First-principles data

crystal  symmetry  case  functional  result
MgO  -  point defect Mn_Mg, q = 0, S = 5/2, near-Oh symmetry  PBEsol on HSE06 geometries  net spin magnetization summed over all Mg sites 0.05 electrons; net spin magnetization summed over all Mn sites 4.45 electrons; net spin magnetization summed over all O sites 0.50 electrons
beta-Si3N4  No. 176  (Si_N + Mg_Si) complex, -2 charge state, spin-1/2, at the N site with 3 Si neighbors at an average distance of 1.74 Å, near-Cs symmetry  PBEsol on HSE06 geometries  net spin magnetization summed over all Mg sites 0.10 electrons; net spin magnetization summed over all N sites 0.31 electrons; net spin magnetization summed over all Si sites 0.59 electrons